fluorinated monoclinic HfO2(-111), with 18.3 F per nm², reaction Hf(NH2)3* + F* → Hf vacancy + HfF(NH2)3(g) at a top Hf atom (originally bonded to 6 F; already out on the surface, 6.3 Å from its lattice site), in a rebuilt form of the surface, 1.31 nm² cell / rev-vdW-DF2//r2SCAN+rVV10 (remark: not checked against measurements; the surface has many rebuilt forms, and lower ones may exist; the surface is metastable, as it has a lower form) / E_des of the etch product: 3.12 eV